DFT results

W(100) with one W atom 4.6 Å below the surface replaced by Sn
functional: rev-vdW-DF2
vertical offset of Sn above the highest atoms of the clean substrate: -4.63 Å
off-site displacement of Sn: 0.02 Å
shortest Sn–W distance: 2.80 Å
atoms-in-molecules (AIM) charge of tin: -0.01 e
maximum host-atom displacement Δr_max: 0.09 Å

one Sn-for-Al substitution 5.3 Å deep in Al3Ta(110) with Al termination
functional: rev-vdW-DF2
vertical offset of Sn above the highest atoms of the clean substrate: -5.29 Å
off-site displacement of Sn: 0.05 Å
shortest Sn–Al distance: 2.77 Å
shortest Sn–Ta distance: 2.89 Å
atoms-in-molecules (AIM) charge of tin: -1.01 e
maximum host-atom displacement Δr_max: 0.13 Å

one Sn atom filling a single Si vacancy in the top atomic layer of the Si-terminated (110) facet of Mo3Si
functional: rev-vdW-DF2
vertical offset of Sn above the highest atoms of the clean substrate: 0.45 Å
off-site displacement of Sn: 0.46 Å
shortest Sn–Mo distance: 2.83 Å
atoms-in-molecules (AIM) charge of tin: -0.17 e
maximum host-atom displacement Δr_max: 0.08 Å

Sn in place of one Al atom 2.7 Å below the Al-terminated γ-TiAl(110) surface, indices of the four-atom cell
functional: rev-vdW-DF2
vertical offset of Sn above the highest atoms of the clean substrate: -2.71 Å
off-site displacement of Sn: 0.02 Å
shortest Sn–Al distance: 2.82 Å
shortest Sn–Ti distance: 2.89 Å
atoms-in-molecules (AIM) charge of tin: -1.42 e
maximum host-atom displacement Δr_max: 0.11 Å